Compound; Space group; Case; Functional; Remark; Formation enthalpy [eV]
Ti8C3N2; C2/m; neutral C vacancy (site 1 of 2), 26-atom cell, from the pure elements; r²SCAN+rVV10; -; 2.73
Bi1 In3 Te6; -; neutral vacancy on the Te sublattice (V_Te) (site 4 of 6) in a sheet, 40-atom host supercell, chemical potentials taken from the elemental phases; PET-MAD-S 1.6 (machine-learned potential); -; 1.30
Cu9 Mg2 Y1; C2/m, #12; neutral vacancy on the Mg sublattice (V_Mg), 36-atom host supercell, chemical potentials taken from the elemental phases; PET-MAD-S 1.6 (machine-learned potential); -; 2.02
Re1 S5 Se1 Ta2; Cm, #8; neutral vacancy on the Ta sublattice (V_Ta), 36-atom host supercell, chemical potentials taken from the elemental phases; OFR2; doubtful: it includes the strain energy of another functional's geometry; 6.72
Au1 O2 Y1; R-3m, #166; neutral Y self-interstitial (Y_i), 28-atom host supercell, chemical potentials taken from the elemental phases; DFT-LDA; doubtful: it includes the strain energy of another functional's geometry; -2.50
Cu1 Ga4 Pt3 Y2; P-4m2, #115; neutral Y self-interstitial (Y_i), 30-atom host supercell, chemical potentials taken from the elemental phases; r2SCAN meta-GGA; -; 1.49
Fe3 Sn1 Ta2; P63/mmc, #194; neutral vacancy on the Sn sublattice (V_Sn), 36-atom host supercell, chemical potentials taken from the elemental phases; SevenNet-0 (machine-learned potential); -; 1.31
Bi1 N2 Sn1 Ti4; P-6m2, #187; neutral vacancy on the Bi sublattice (V_Bi), 32-atom host supercell, chemical potentials taken from the elemental phases; BLYP; doubtful: it includes the strain energy of another functional's geometry; -0.74
Ti5CuAl4; P4/mmm; neutral Cu-on-Ti antisite (site 2 of 3), 40-atom cell, from the pure elements; DFT (PBEsol); -; 0.71
CoNi3Al2; P4mm; neutral Co vacancy, 24-atom cell, from the pure elements; DFT (PBEsol); -; 0.71
double perovskite Ca2MnWO6; -; neutral W-on-Mn antisite defect (W_Mn), 40-atom host supercell, chemical potentials taken from the elemental phases; DFT (PBEsol); "not the ground state; doubtful"; 1.07
Ni2Cu5Al; Pbam; neutral Cu vacancy (site 3 of 3), 32-atom cell, from the pure elements; r2SCAN meta-GGA; -; 1.28
BaO6Br2; C2/c; neutral Br vacancy, 36-atom cell, from the pure elements; HSE06 hybrid DFT; -; 0.92
Ge1 Ni2 P1 Y1; I4mm, #107; neutral vacancy on the Ge sublattice (V_Ge), 25-atom host supercell, chemical potentials taken from the elemental phases; PET-OMat-S (machine-learned potential); -; 1.86
Cd5 S5 Te1 Zn1; P3m1, #156; neutral Zn self-interstitial (Zn_i), 36-atom host supercell, chemical potentials taken from the elemental phases; MACE-MPA-0 (machine-learned potential); -; 1.03
Cu8 Mg3 Y1; P1, #1; neutral Mg-on-Cu antisite defect (Mg_Cu) (site 1 of 4), 36-atom host supercell, chemical potentials taken from the elemental phases; r2SCAN meta-GGA; -; 0.71
Al1 Cu2 Pt4 Ru1; P4/mmm, #123; neutral Al-on-Cu antisite defect (Al_Cu) (next to 4 Al and 8 Pt), 32-atom host supercell, chemical potentials taken from the elemental phases; SOGGA; doubtful: it includes the strain energy of another functional's geometry; -1.64
Mo2 Rh1 V3; P4/mmm, #123; neutral vacancy on the vanadium sublattice (v_V) (next to 4 Mo, 4 Rh and 6 V), 24-atom host supercell, chemical potentials taken from the elemental phases; r2SCAN meta-GGA; -; 2.41
In1 Nb1 V4; F-43m, #216; neutral Nb-on-In antisite defect (Nb_In), 24-atom host supercell, chemical potentials taken from the elemental phases; MACE-MPA-0 (machine-learned potential); -; -0.85
Al5 Pd1 Y3; P31m, #157; neutral vacancy on the Al sublattice (V_Al) (6-fold site), 27-atom host supercell, chemical potentials taken from the elemental phases; TPSS; doubtful: it includes the strain energy of another functional's geometry; 2.61
La2 Rh3 Si4 Zn1; P-4m2, #115; neutral vacancy on the Si sublattice (V_Si) (site 2 of 3), 40-atom host supercell, chemical potentials taken from the elemental phases; HSE06 hybrid DFT; doubtful: it includes the strain energy of another functional's geometry; 2.11
Fe1 Hf4 Ir3; I4/mmm, #139; neutral vacancy on the Ir sublattice (V_Ir) (8-fold site), 32-atom host supercell, chemical potentials taken from the elemental phases; r²SCAN+rVV10; doubtful: it includes the strain energy of another functional's geometry; 3.13
Ag1 In5 Y3; P31m, #157; neutral In self-interstitial (In_i), 27-atom host supercell, chemical potentials taken from the elemental phases; DFT (PBEsol); -; 2.57
Cu12 Sr1; C2/m, #12; neutral Cu self-interstitial (Cu_i), in the copper-rich limit, using a cell of 26 atoms; r2SCAN meta-GGA; -; 1.46
Mo5 N8 V3; P2/m, #10; neutral vacancy on the N sublattice (v_N) (site 2 of 4), 32-atom host supercell, chemical potentials taken from the elemental phases; r2SCAN meta-GGA; -; 2.35
P1 Ta1; I41md, #109; neutral P self-interstitial (P_i), in the phosphorus-rich limit, using a cell of 36 atoms; r²SCAN+D3(BJ)-ATM+SOC; doubtful: it includes the strain energy of another functional's geometry; 4.42
Ca3 Ir1 Sn3; P-1, #2; neutral N interstitial (N_i), 28-atom host supercell, chemical potentials taken from the elemental phases; r2SCAN meta-GGA; -; 0.29
ordered Ga0.75Al0.25P0.75Sb0.25; Pmm2, #25; neutral Ga-on-Sb antisite defect (Ga_Sb), 32-atom host supercell, chemical potentials taken from the elemental phases; DFT (PBEsol); doubtful; 0.65
Ni2 W1; P6/mmm, #191; neutral W-on-Ni antisite defect (W_Ni), in the nickel-rich limit, using a cell of 36 atoms; DFT (PBEsol); -; 2.08
HfAg3S4; P-43m; neutral S vacancy, 32-atom cell, from the pure elements; DFT (PBEsol); -; 1.52
P1 Ru1 Zr1; P31m, #157; neutral vacancy on the Zr sublattice (V_Zr), 27-atom host supercell, chemical potentials taken from the elemental phases; rev-vdW-DF2; doubtful: it includes the strain energy of another functional's geometry; 3.12
Al1 Ba1 Pd2; R-3m, #166; neutral Pd-on-Al antisite defect (Pd_Al), 52-atom host supercell, chemical potentials taken from the elemental phases; DFT (PBEsol); -; 0.99